Calculated properties

Calculations on a Ga vacancy with added H near the interface of amorphous HfO2 on amorphous InGaZnO4 (1.0 Å into the amorphous InGaZnO4 from interface 1) with hybrid DFT (HSE06) (remark: one site in one model; this method missed its lab check) yield an isotropic 17O hyperfine parameter at the most spin-polarized atom in charge state -1 of -51.9 MHz.